DFT results

Calculations on Zr4Nb4Bi3Sb (Amm2, #38) with r²SCAN yield a mean Bi–neighbor distance (9 nearest neighbors) of 2.994 Å.
Calculations on Mg2La2BiSbO (Cmcm, #63) with r²SCAN yield a mean Bi–neighbor distance (9 nearest neighbors) of 3.200 Å.
Calculations on Zr2Nb2BiSb (Cmcm, #63) with r²SCAN yield a mean Bi–neighbor distance (9 nearest neighbors) of 2.978 Å.
Calculations on Y4Zr4BiSb3 (Amm2) with r²SCAN yield a mean Bi–neighbor distance (9 nearest neighbors) of 3.133 Å.